hexagonal BN, H at an interstitial site (H_i), at the measured lattice, charge 0, spin 1/2, about C3v symmetry, nucleus: N with 3 B at 1.45 Å, 2.0 Å from the atom with the most spin; HSE06 hybrid DFT (remark: this charge is never the stable one); p-orbital spin population in the atom's PAW sphere 0.057 electrons
GaN, vacancy-Ge pair (VGa–GeGa), charge +1, spin 3/2, about C1 symmetry, nucleus: N with 3 Ga at 1.92 to 1.94 Å, 3.6 Å from the atom with the most spin, mean of 2 alike; HSE06 hybrid DFT (remark: the ground state is unsure); p-orbital spin population in the atom's PAW sphere 0.544 electrons